{"formula": "Si3CSn2", "sg": "Imm2", "case": "+1.5% isotropic strain within the (100) plane", "xc": "r2SCAN", "remark": "without LO-TO splitting", "highest phonon wavenumber at q = 0 (without LO–TO splitting) [1/cm]": 508}
{"formula": "Cd4Hg2S3TeSe2", "sg": "Cm", "xc": "HSE06", "calculated energy gap [eV]": 0.7}
{"formula": "HfZrBi2S2", "sg": "Imm2", "xc": "r2SCAN", "volume per atom [Å3/atom]": 24}
{"formula": "Ir4CuAl3", "sg": "P4/mmm", "xc": "PBEsol", "volume per atom [Å3/atom]": 13}
{"formula": "HfV5Sn2", "sg": "P-4m2", "xc": "PET-OMat-S (machine-learned potential)", "remark": "without LO-TO splitting", "highest phonon wavenumber at q = 0 (without LO–TO splitting) [1/cm]": 291}
{"formula": "Mg2Hg2STe3", "sg": "Pmm2", "xc": "rVV10+SOC", "ΔEf [eV per atom]": -0.6}
{"formula": "Cs2SeI4", "sg": "I4/mmm", "xc": "r2SCAN", "remark": "without LO-TO splitting", "highest phonon wavenumber at q = 0 (without LO–TO splitting) [1/cm]": 138}
{"formula": "ZrTe", "sg": "P4/nmm", "case": "-2.4% biaxial strain in the (001) plane", "xc": "vdW-DF3-opt1", "direction-averaged in-plane stress σip (positive for tension) [GPa]": -5.547}
{"formula": "Cs2Sn2Br3Cl2I", "sg": "Amm2", "xc": "HSE06", "harmonic mean of the directional hole effective masses [m_0]": 0.145}
{"formula": "Mg4SeO3", "sg": "Pm-3m", "xc": "PBEsol", "bulk modulus [GPa]": 110}
{"formula": "LaHBr2", "sg": "R3m", "case": "lattice fixed to that of LaHCl2", "xc": "optB88-vdW", "remark": "without LO-TO splitting", "highest phonon wavenumber at q = 0 (without LO–TO splitting) [1/cm]": 1088}
{"formula": "IrRhIn2", "sg": "P4/mmm", "xc": "optB86b-vdW", "remark": "doubtful: it includes the strain energy of another functional's geometry", "ΔEf [eV per atom]": -0.2}
{"formula": "PbZrP2O8", "sg": "P-3m1", "xc": "MS-PBEl", "calculated smallest direct gap [eV]": 4.376}
{"formula": "TlHSiF6", "sg": "P1", "xc": "LDA", "calculated smallest direct gap [eV]": 5.716}
{"formula": "LaIr2Al2B", "sg": "P4/mmm", "xc": "MS-PBEl", "ΔEf [eV per atom]": -0.7}
{"formula": "Ca4Cd", "sg": "I4/m", "xc": "LDA", "ΔEf [eV per atom]": -0.2}
{"formula": "InGa2BAs4", "sg": "Pmm2", "xc": "evGW0@r²SCAN", "calculated energy gap [eV]": 0.8}
{"formula": "Cs2RbKH4", "sg": "P4/mmm", "xc": "HSE06", "remark": "doubtful: the cell and its end members may not have kept one structure", "energy of mixing ΔE_mix (reference states: Rb3KH4 and Cs3KH4, both in space group Pm-3m) [meV per atom]": 7.219}
{"formula": "WMoN", "sg": "P4/nmm", "xc": "PBEsol+DMFT", "highest long-lived on-site d-electron moment in the paramagnetic (PM) phase [μB]": 0.015, "largest equal-time local magnetic moment of any d shell [μB]": 1.708, "QP mass enhancement": 1.043}
{"formula": "ScInN2", "sg": "R3m", "xc": "PBEsol", "Debye temperature from elastic constants [K]": 410.6}
{"formula": "IrAg2CuAl4", "sg": "P3m1", "case": "uniaxial strain ∥ [11-20]: +1.6%, transverse dimensions constant", "xc": "r²SCAN+rVV10+SOC", "electronic DOS in a window of about ±0.2 eV centered on the Fermi energy [states/eV per atom]": 0.231}
{"formula": "PdAgC2", "sg": "P63/mmc", "case": "lattice fixed to that of PdAgO2", "xc": "r²SCAN+rVV10", "electronic DOS in a window of about ±0.2 eV centered on the Fermi energy [states/eV per atom]": 0.833}
{"formula": "palmierite-type Ba3Nb2O8", "sg": "R-3m", "xc": "MS1", "calculated smallest direct gap [eV]": 5.370}
{"formula": "MgCdSi2Sb2As2", "sg": "C2", "xc": "PBEsol", "G_Hill [GPa]": 24.53, "Young's modulus (Voigt–Reuss–Hill average) [GPa]": 63.99, "maximum phonon frequency at Γ (simulation cell) [1/cm]": 358.2, "energy of mixing ΔE_mix (reference states: MgCdSi2As4 and MgCdSi2Sb4, both in space group I-4) [meV per atom]": 21.71, "Poisson's ratio (Hill)": 0.304, "longitudinal wave velocity of the polycrystalline aggregate [km s⁻¹]": 4.354}